Computed values

Si(111) surface with each topmost Si atom bonded to one H atom, etch step (*Si)GeH3 + HF(g) + H2O(g) → *SiH + GeH3F(g) + H2O(g) (HF breaking the last Ge-Si back bond, with H2O as the proton's relay), periodic slab with a lateral area of 1.15 nm² / r2SCAN+rVV10 (remark: the saddle covers only part of the step) / ZPE correction to the activation energy from the adsorbed state 0.02 eV / ZPE correction to the transition-state energy relative to the separated reactants 0.15 eV